Computed values

Compound  Symmetry  System  Functional  Remark  Result  lab value
Na2MnSnSe4  I-4, no. 82  -  DD-PBE0  -  calculated max. energy gap near EF 2.066 eV; calculated E_LUMO − E_HOMO 2.066 eV; largest local magnetic moment (spin contribution) 4.320 μB  -
ordered SnS1.5Se0.25Te0.25  P3m1, no. 156  Ta_Sn defect (site 4 of 4), site fraction 1/16  r2SCAN+D3(BJ)  -  substitution energy E_sub -1.4 eV  -
NiRh2S4  I4_1/amd, no. 141  Br_S defect, site fraction 1/16  r²SCAN  -  substitution energy E_sub 0.6 eV  -
Fe2ZnAl  P4/mmm  neutral Zn vacancy, 32-atom cell  r2SCAN+rVV10  -  electronic DOS in a window of about ±0.4 eV centered on the Fermi energy 0.536 states/eV per atom; spin polarisation in the vicinity of the Fermi level -42.33 %; largest local magnetic moment (spin contribution) 2.660 μB  -
BaSrGeSe4  P2_1/m, no. 11  Te_Se defect (site 2 of 3), site fraction 1/16  LDA  -  calculated max. energy gap near EF 1.397 eV; calculated E_LUMO − E_HOMO 1.397 eV  -
V3Al  P4/mmm  -  r²SCAN  -  calculated bandgap energy 0.0 eV  V3Al (phase not stated): band gap = 0 eV (a metal, no gap)
NbTeBr3  P2/c, no. 13  neutral Nb_Te defect, 40-atom simulation cell  HSE06+D3(BJ)  doubtful  calculated max. energy gap near EF 0.944 eV; calculated E_LUMO − E_HOMO 0.944 eV  -
Sr2AgSn5  I4mm  neutral H interstitial, 32-atom cell, from the pure elements  PET-OMat-S (machine-learned potential)  -  energy of formation 0.2 eV  -